r²SCAN+rVV10 predicts that defect chalcopyrite ZnAl2Se4(100) on a cubic GaP(100) substrate has a work per unit area to separate the interface into two free surfaces of 0.660 J/m^2, a shortest interatomic distance across the interface of 2.51 Å and a potential step due to the interface dipole of 0.233 eV.

r²SCAN+rVV10 with HSE06 band edges predicts that tetragonal CuInS2(101) on cubic InP(110) has a band offset VBM(CuInS2) − VBM(InP) of 0.144 eV and a band offset CBM(CuInS2) − CBM(InP) of -0.0500 eV.